Simulation summary

tetragonal Ga1 Mo1 Zr4 (space group No. 124) by GGA-PBEsol → lowest optical phonon frequency at Γ (imaginary shown as negative) 25.68 cm-1